crystal  symmetry  system  method  remark  result
amorphous InGaZnO4 (cooled at 270 K/ps)  -  O atom (bonded to 2 In and 1 Ga; 3.25 Å from the defect) at an O vacancy (charge +2; the missing O was bonded to 3 In and 1 Ga; nearest metals In at 2.2 Å, In at 2.3 Å, Ga at 2.3 Å, In at 2.7 Å and In at 3.4 Å)  r2SCAN meta-GGA  not checked against measurements; a learned potential made the glass; the structure isn't a minimum in HSE06; without the cell's charged background, about 0.2 eV higher per unit of positive charge; with the core hole its sign may differ  initial-state contribution to the O 1s binding energy shift from the average over O atoms in the defect-free film 0.19 eV; initial-state O 1s core-level binding energy shift relative to the same atom in the defect-free structure 0.00 eV
α-quartz SiO2  No. 154  B-vacancy pair (B_Si–Va_O), net spin 1 μB at charge 0 and 0 μB at charge -1  r2SCAN meta-GGA  the pair isn't bound at some charges; one vibration describes it poorly; such barriers missed their lab check, and real ones can be far lower  classical e⁻ capture barrier (CCD curve crossing, q_initial = 0) 0.08 eV; Marcus electron-capture barrier, q = 0 0.00 eV; height of the crossing point above the initial-state minimum in the configuration coordinate diagram, hole capture at q = -1 0.77 eV; E_b (Marcus), hole capture, q = -1 0.53 eV
ferroelectric orthorhombic HfO2  -  H-O pair (H_i–O_i), in its lowest form at each charge  DD-r2SCAN  not checked against measurements  minimum eigenvalue of the elastic dipole tensor P(q = +1), electron chemical potential at the VBM (positive for a defect that expands the host) 3.6 eV; median eigenvalue of P_ij for q = +1 and E_F = E_v (positive = lattice expansion) 10.6 eV; largest principal value of the elastic dipole tensor in charge state +1 with the Fermi level at the VBM (positive for lattice expansion) 20.3 eV
conversion of Zn(OH)(OGa(OH)2(H2O))(H2O)2 into Ga(OH)3(H2O) and ZnF(OH)(H2O)2 by reaction with HF in water  -  undissociated molecules at 1 mol/L in pure water, no explicit solvent  LC-ωPBE-D3(BJ)/SMD//B3LYP-D4  checked against only a few measurements; the continuum hydrates HF too weakly  reaction free energy at 25 °C 12.1 kJ mol⁻¹
the reaction Ir(MeCp)(cod)(g) + 9/2 CH3CH(CH3)OH(g) → Ir(s) + 9/2 CH3C(CH3)O(g) + 7 C2H4(g)  -  cod: 1,5-cyclooctadiene  optB88-vdW//rev-vdW-DF2  this method missed its lab check, putting depositions too far uphill  reaction energy from total electronic energies 4.54 eV; Gibbs free energy change at 200 °C for gaseous reactants and products each at 1 bar -1.59 eV; Gibbs free energy change at 300 °C for gaseous reactants and products each at 1 bar -2.71 eV; Gibbs free energy change at 400 °C for gaseous reactants and products each at 1 bar -3.83 eV
a-In–Ga–Zn–O with cation ratio In:Ga:Zn = 3:1:1  -  In atom (bonded to 5 O and 1 H; to 6 O without the defect; 2.01 Å from the defect) at an O vacancy holding one H (charge -1; as H on metal; the missing O was bonded to 2 In and 2 Zn; nearest metals Zn at 2.0 Å, In at 2.3 Å, In at 2.4 Å, Ga at 2.5 Å and Zn at 2.6 Å)  LAK on r2SCAN geometries  such values missed their lab check, which had only other elements; a learned potential made the glass; it may ionize in a larger cell; metals trap two of the electrons, and in HSE06 such forms are almost never as stable as charge +1  C_Q(¹¹⁵In) 159 MHz
180°-twisted PtSe2 bilayer with AbC AcB stacking  -  sites lettered from the bottom, anions in capitals, doped by two symmetric gates, carriers at 300 K, atoms held fixed, steps are vacuum above minus below, each extrapolated to the plane midway between the outermost atoms  rev-vdW-DF2 with spin-orbit coupling  the same calculation in r2SCAN+rVV10 missed its lab check  out-of-plane potential step at hole sheet concentration p_s = 3×10¹³ cm⁻² 83.7 mV; out-of-plane potential step at hole sheet concentration p_s = 1×10¹³ cm⁻² 87.0 mV; out-of-plane potential step at hole sheet concentration p_s = 0.3×10¹³ cm⁻² 88.3 mV; potential step ΔV at zero doping 89.0 mV; potential step at an n-type carrier density of 0.3×10¹³ cm⁻² 87.4 mV; potential step at an n-type carrier density of 1×10¹³ cm⁻² 84.4 mV
Si–N scission of a water-solvated silicon nitride cluster (Si(NH2)3-NHSiH3) by HF in combination with the H3O⁺ cation  -  3 further explicit waters, etchant at 1 mol/L, its parts already together, associative path  PBE0-D3(BJ)/SMD//B3LYP-D4  this method missed its lab check  Gibbs free energy of association of the separated reactants into the reactant complex at 25 °C -44.4 kJ mol⁻¹; Gibbs free energy of the first transition state (Si-F bond formation) relative to the separated reactants at 25 °C -22.6 kJ mol⁻¹; Gibbs free energy of the first intermediate (adduct) relative to the separated reactants at 25 °C -110.2 kJ mol⁻¹; relative free energy of TS2 at 25 °C (Si-O bond formation, separated reactants taken as zero) -73.4 kJ mol⁻¹; G_rel of intermediate 2 (adduct, 25 °C, reference: reactants at infinite separation) -83.9 kJ mol⁻¹; Gibbs free energy of TS3 (2 H transfers) relative to the separated reactants at 25 °C -82.4 kJ mol⁻¹
substitutional Cu on Si sites at the Σ11 (113)[1-10] symmetric tilt grain boundary of fluorite-type NiSi2  -  one solute atom per 0.72 nm²  r2SCAN meta-GGA  not checked against measurements  change in Griffith work of interfacial separation per solute atom (Rice-Wang, negative if embrittling), solute kept at the site where cleavage finds it 1.22 eV; change in work of separation per unit area (solute left in its as-cleaved position) 0.27 J/m2; energy to transfer the solute from a substitutional site in bulk NiSi2 to the free-surface site where cleavage leaves it 1.54 eV
RhAl  No. 221  suspended (110)-oriented film, 1.05 nm in thickness,, 5 atomic layers, with 8 Cl atoms/nm² adsorbed in an ordered layer on the top face  PBEsol on rescaled r2SCAN geometries  this method missed its lab check on elements' work functions  work function Φ averaged over both faces 5.02 eV
clean (110) surface of molybdenum  -  1,3-dimethylimidazol-2-ylidene adsorbed, 1.12 nm² cell  transition-state theory on rev-vdW-DF2//r2SCAN+rVV10  this method missed its lab check on desorption  Arrhenius activation energy E_a,des for desorption of the intact molecule, T = 250 °C 3.37 eV; log10[k_des,mol (s⁻¹)] at 150 °C -21.0; log10[k_des,mol (s⁻¹)] at 250 °C -13.3; log10[k_des,mol (s⁻¹)] at 350 °C -8.1; log10[k_des,mol (s⁻¹)] at 450 °C -4.4
Si0.5Ge0.5(100)-(2×1), with one F on each dimer atom  -  etch step F2(g) → F (on a further Ge) + F (on its neighbour Ge and a further Ge), with the surface's Ge-Ge parted (the first reaction of F2 near the Si-Ge back bond of (*Ge)(*Si)SiF2; once the site has reacted with 1 F2), at a site where one Si atom starts bonded to F at 1.59, F at 1.59, Si at 2.34, Ge at 2.38 Å, 1.22 nm² cell  transition-state theory on r2SCAN+rVV10  this method missed its lab check on barriers; another bond may react more easily; one random arrangement of the alloy; the saddle may be that of another motion  log10 of the reaction rate per free site (s⁻¹) from the gas at 1 Torr and 250 °C 4.6; log10 of the reaction rate per free site (s⁻¹) from the gas at 1 Torr and 600 °C 4.2; log10 of the rate constant (s⁻¹) from the adsorbed state at 25 °C 11.9
gas-phase reaction BH2Et → BHEt + H  -  -  a collision-limit estimate on PBE0-D3(BJ)  not checked against measurements  upper limit of log10 k∞ (k∞ in s⁻¹) at 200 °C -29.2; upper limit of log10 k∞ (k∞ in s⁻¹) at 300 °C -21.1; upper limit of log10 k∞ (k∞ in s⁻¹) at 400 °C -15.5
Sn solute atom at a CSL interface of Cu(111) and Ru(0001)  -  one solute atom per 0.72 nm², matched at 13:12 surface cells, rotated by 16.1°, Ru strained by -2.7% and -2.7%  r2SCAN meta-GGA  this method missed its lab check; an idealized interface, with no sites tried inside the Ru; the conductor would break within itself first  change in ideal work of separation per segregant atom, Rice-Wang thermodynamic model, segregant on the Ru fracture surface (negative if embrittling) -1.11 eV; ΔW_sep (solute on the Ru fracture surface) -0.25 J/m2
Si  -  Mn in an interstitial position, charge +1, spin 2, about C3v symmetry, nucleus: Mn with 10 Si at 2.40 to 2.78 Å, part of the defect and with the most spin  DD-PBE0 on HSE06 geometries  not checked against measurements  ⁵⁵Mn quadrupole coupling constant C_Q -44.8 MHz
3C-SiC  F-43m  O on C's site, 3C polytype, charge +1, spin 1/2, about Td symmetry, nucleus: Si with 3 C at 1.84 Å and 1 O at 2.02 Å, with the most spin, mean of 4 alike  DD-PBE0 on HSE06 geometries  the cell is far too small for this state  Voronoi spin population of the atom 0.039 electrons
methylated silica glass (SiCOH) with equal numbers of methyl groups and Si atoms (simulation cell Si22C22O33H66)  -  one N2 molecule  rev-vdW-DF2 on r2SCAN+rVV10 geometries  not checked against measurements; the glass is a bond-switching model; in some cells what the saddle joins is unconfirmed, or a lower path may be missing, or the top is approximate, as no saddle converged, or the gas only turns or shifts at the saddle, or one of the path's saddles is unconfirmed, so the barrier may be too low  median permeation barrier over 5 cells (highest point on the lowest-barrier path through the glass, relative to the free gas) 0.27 eV; energy barrier for diffusion along the easiest path through the glass (highest point minus lowest-energy site, median of 5 supercells) 0.45 eV
CH2N(ads) → HCN(ads) + H(ads) on the Ru(0001) surface  -  -  RPBE//rev-vdW-DF2  not checked against measurements  surface reaction energy ΔE, each adsorbate in its own cell 0.23 eV
clean monoclinic ZrO2(-111) substrate after C2H6 adsorption  -  coverage 0.75 per nm², intact  RPBE-D3//r2SCAN+rVV10  -  adsorption energy E_ads (negative = exothermic) -0.35 eV
amorphous InGaO_x (In/Ga = 3/1)  -  O atom (bonded to 3 In; 2.58 Å from the defect) at interstitial H (charge -1; as H on metal; nearest metals In at 1.8 Å, In at 2.2 Å, In at 2.5 Å, In at 3.0 Å and In at 3.1 Å)  LAK on r2SCAN geometries  such values missed their lab check; a learned potential made the glass; usually not the lowest form at this charge  ¹⁷O quadrupolar coupling constant C_Q 4.09 MHz
interfacial Cl at coincident Cu(001)/TiN(001)  -  one solute atom per 0.83 nm², matched at 13:9 surface cells, rotated by 33.7°, TiN strained by 1.5% and 1.5%  DFT (PBEsol)  the same calculation in r2SCAN missed its lab check; an idealized interface, with no sites tried inside the TiN; a lower, rearranged form on a fracture surface isn't counted; a lower, rearranged form isn't counted  effect of solute on work of separation, per solute atom, Rice-Wang (positive = cohesion-enhancing, negative = embrittling), TiN-side fracture surface carrying the solute -2.22 eV
a-In–Ga–Zn–O with cation ratio In:Ga:Zn = 4:1:1  -  O atom (bonded to 2 In and 1 Ga at 1.93 to 2.14 Å), defect-free, quenched sample 1  LAK on r2SCAN geometries  such values missed their lab check; a learned potential made the glass  ¹⁷O quadrupolar coupling constant C_Q -3.61 MHz
CaSi2  No. 166  Ca interstitial  PBEsol + transition-state theory with r2SCAN vibrations  the same calculation in r2SCAN missed its lab check on diffusion in compounds  base-10 logarithm of the point-defect diffusivity (cm²/s) at 300 °C for migration within the basal plane -5.7
amorphous GaZnO_x (Ga/Zn = 1/1)  -  Zn atom (bonded to 4 O; 3.55 Å from the defect) at an O vacancy (charge +2; the missing O was bonded to 1 Ga and 3 Zn; nearest metals Ga at 2.1 Å, Zn at 2.2 Å, Zn at 2.2 Å, Zn at 2.2 Å and Ga at 3.0 Å)  r2SCAN meta-GGA  such values missed their lab check; a learned potential made the glass; includes a lasting rearrangement of the glass  ⁶⁷Zn quadrupole coupling constant (C_Q) 27.4 MHz; η_Q 0.61